First-principles data

Compound  Symmetry  Method  Result
CsKCa2Bi2  P4mm  HSE  isotropic shear modulus μ (Hill approximation) 8.08 GPa; Hill Young's modulus EH 20.90 GPa; elastic stiffness constant C11 35.74 GPa; elastic stiffness constant C12 4.50 GPa; elastic stiffness constant C13 11.52 GPa; elastic stiffness constant C33 25.19 GPa
Ca3MgIn  Cmcm  PET-OMAD-S (machine-learned potential)  isotropic shear modulus μ (Hill approximation) 16.75 GPa; Hill Young's modulus EH 41.47 GPa; νH 0.238; longitudinal sound velocity vl (polycrystalline) 4.166 km s⁻¹; speed of sound (shear waves, polycrystal) 2.442 km s⁻¹; Debye temperature (elastic) 257.5 K
MgSc5Ni4  P4/mmm  MACE-MPA-0 (machine-learned potential)  isotropic shear modulus μ (Hill approximation) 37.96 GPa; Hill Young's modulus EH 98.27 GPa; elastic stiffness constant C11 150.2 GPa; elastic stiffness constant C12 53.28 GPa; elastic stiffness constant C13 54.73 GPa; elastic stiffness constant C33 102.7 GPa
CoPTe  Pbca  HSE  isotropic shear modulus μ (Hill approximation) 104.8 GPa; Hill Young's modulus EH 243.7 GPa; νH 0.163; longitudinal sound velocity vl (polycrystalline) 6.001 km s⁻¹; speed of sound (shear waves, polycrystal) 3.808 km s⁻¹; Debye temperature (elastic) 488.1 K
KNa4I5  I4/mmm  PET-MAD-S 1.6+D3(BJ) (machine-learned potential)  isotropic shear modulus μ (Hill approximation) 10.76 GPa; Hill Young's modulus EH 26.94 GPa; elastic stiffness constant C11 31.70 GPa; elastic stiffness constant C12 15.59 GPa; elastic stiffness constant C13 6.64 GPa; elastic stiffness constant C33 41.43 GPa
Cd4SeSPo2  I-4  WC  isotropic shear modulus μ (Hill approximation) 11.73 GPa; Hill Young's modulus EH 32.46 GPa; frequency of the highest optical mode at Γ in the computed cell 265.5 cm⁻¹; νH 0.384; longitudinal sound velocity vl (polycrystalline) 3.110 km s⁻¹; speed of sound (shear waves, polycrystal) 1.352 km s⁻¹
Sr2Mg2Zn3CuSi4  Cm  PET-OMat-S (machine-learned potential)  isotropic shear modulus μ (Hill approximation) 24.63 GPa; Hill Young's modulus EH 64.28 GPa; frequency of the highest optical mode at Γ in the computed cell 308.9 cm⁻¹; energy relative to the composition-weighted average of SrMgZn2Si2 and SrMgCu2Si2 in their P-3m1 forms 1.879 meV atom⁻¹; νH 0.305; longitudinal sound velocity vl (polycrystalline) 4.597 km s⁻¹
Ba4SbBiO  I4mm  MACE-MPA-0 (machine-learned potential)  isotropic shear modulus μ (Hill approximation) 15.72 GPa; Hill Young's modulus EH 39.46 GPa; elastic stiffness constant C11 51.56 GPa; elastic stiffness constant C12 19.23 GPa; elastic stiffness constant C13 13.43 GPa; elastic stiffness constant C33 47.50 GPa
Zr2NbSi2  P4/mbm  PET-OMAD-S (machine-learned potential)  isotropic shear modulus μ (Hill approximation) 78.19 GPa; Hill Young's modulus EH 197.7 GPa; elastic stiffness constant C11 244.9 GPa; elastic stiffness constant C12 103.1 GPa; elastic stiffness constant C13 97.20 GPa; elastic stiffness constant C33 186.6 GPa
Sr2Sb2Te  I4/mmm  SevenNet-0 (machine-learned potential)  isotropic shear modulus μ (Hill approximation) 8.23 GPa; Hill Young's modulus EH 22.71 GPa; elastic stiffness constant C11 61.67 GPa; elastic stiffness constant C12 27.32 GPa; elastic stiffness constant C13 15.74 GPa; elastic stiffness constant C33 48.51 GPa
Cd2Hg2Zn4Se7S  Pm  PET-OMAD-S (machine-learned potential)  isotropic shear modulus μ (Hill approximation) 19.98 GPa; Hill Young's modulus EH 53.63 GPa; frequency of the highest optical mode at Γ in the computed cell 298.1 cm⁻¹; energy relative to the composition-weighted average of CdHgZn2S4 and CdHgZn2Se4 in their R3m forms -3.856 meV atom⁻¹; νH 0.342; longitudinal sound velocity vl (polycrystalline) 3.681 km s⁻¹
Cu4Hg2PbGeS6Se2  Cm  MACE-MPA-0 (machine-learned potential)  isotropic shear modulus μ (Hill approximation) 16.70 GPa; Hill Young's modulus EH 45.52 GPa; frequency of the highest optical mode at Γ in the computed cell 291.2 cm⁻¹; energy relative to the composition-weighted average of Cu2HgPbS3Se and Cu2HgGeS3Se in their Cm forms 11.05 meV atom⁻¹; νH 0.363; longitudinal sound velocity vl (polycrystalline) 3.621 km s⁻¹